- Ba3In2As3P (Cm): DFT (r2SCAN) formation energy per atom -1.02 eV per atom
- AlSCl, 2D sheet: hybrid DFT (HSE06) (remark: doubtful) CBM depth below vacuum 4.03 eV
- CoPtCu2(100) surface (I4/mmm, No. 139), 3.6 Å thick film: DFT-PBEsol near-Fermi-level density of states (DOS, window half-width ≈ 0.2 eV) 1.435 states/eV per atom, spin polarization P close to the Fermi level -78.42 %, maximum atom-resolved spin moment 1.947 Bohr magnetons
- Ba2ScIrO6 (Fm-3m, No. 225), Br-on-O substitution (Br_O), 1 of 18 replaced: DFT-PBEsol near-Fermi-level density of states (DOS, window half-width ≈ 0.4 eV) 0.433 states/eV per atom
- Pb2Sn2TeS3 (P4/mmm, No. 123): DFT (r2SCAN) (remark: doubtful: the cell and its end members may not have kept one structure) alloy formation enthalpy from the P4/mmm parent compounds PbSnS2 and PbSnTe2 85.14 meV atom⁻¹
- SrCa3AgPd3 (Pmm2, No. 25): SOGGA (remark: doubtful: it includes the strain energy of another functional's geometry) alloy formation enthalpy from the P4/mmm parent compounds SrCa3Pd4 and SrCa3Ag4 -10.75 meV atom⁻¹
- Ti2BN(001) surface (Cmcm, No. 63), 9.0 Å thick film: DFT (r2SCAN) mean nearest-neighbour distance 1.947 Å, z_max − z_min of the slab's atomic positions 7.657 Å, min. internuclear distance 1.750 Å
- Al5GaN2P3As (Cm, No. 8): DFT-PBEsol formation energy per atom -0.57 eV per atom
- MnRuRhSi (F-43m, No. 216): DFT-PBEsol volume 12.7 A^3/atom
- BaGe2P2 (P42mc, No. 105), Ca-on-Ba substitution (Ca_Ba) (14-fold site), 1 of 8 replaced: vdW-DF-cx computed widest DOS gap near the Fermi level E_F 0.463 eV, computed highest occupied to lowest unoccupied eigenvalue gap 0.463 eV
- Y4MnRe5Ni2Si8 (I-42m): vdW-DF2 magnetic moment per atom 0.11 μ_B/atom
- Ag2PdO2 (Immm), (010) surface, 6.7 Å film: DFT-PBEsol E_surf 0.90 J/m2
- Ca3SeC3(11-20) surface (P-6m2, No. 187), 8.1 Å thick film: hybrid DFT (HSE06) computed electronic band gap 1.50 eV
- Y3Sc2InN6 (Cmmm, No. 65): DFT (LDA) (remark: doubtful: it includes the strain energy of another functional's geometry) formation energy per atom -1.97 eV per atom
- TiIr2Ga (P4/mmm, No. 123): DFT (r2SCAN) lattice parameter a 4.080 Å, c-axis lattice parameter 3.451 Å
- Pt5NiCu4 (P4/mmm, No. 123): hybrid DFT (HSE06) magnetic moment per atom 0.15 μ_B/atom
- Ca2SnBiO6 (R3), neutral Ca interstitial, 30-atom cell: DFT-PBEsol (remark: doubtful: the average over energy may be far from the value at the Fermi level itself, and can even change the other way) near-Fermi-level density of states (DOS, window half-width ≈ 0.4 eV) 0.102 states/eV per atom
- Cs2Mn3Te4 (Ibam, No. 72): DFT (r2SCAN) (remark: not the ground state) maximum atom-resolved spin moment 4.588 Bohr magnetons
- FeSi2 (Cmce, No. 64): hybrid DFT (HSE06) computed widest DOS gap near the Fermi level E_F 1.597 eV, computed highest occupied to lowest unoccupied eigenvalue gap 1.597 eV; vs experimental value: band gap 0.88 eV (thermal gap, extrapolated to 0 K, intrinsic resistivity)
- CoNi3Cu3 (R3m, No. 160): EAM (force field) volume 11.3 A^3/atom
- scheelite CaWO4: optB88-vdW computed widest DOS gap near the Fermi level E_F 4.293 eV, computed highest occupied to lowest unoccupied eigenvalue gap 4.293 eV
- W2Ru3Co3 (P-6m2, No. 187), neutral antisite W on the Co sublattice (W_Co), 24-atom simulation cell: DFT-PBEsol near-Fermi-level density of states (DOS, window half-width ≈ 0.4 eV) 0.904 states/eV per atom
- TiCu2Ge (P4/mmm, No. 123): HISS bulk elastic modulus 134 GPa
- TiAlCoCu2 (Cmcm, No. 63): TM magnetic moment per atom 0.17 μ_B/atom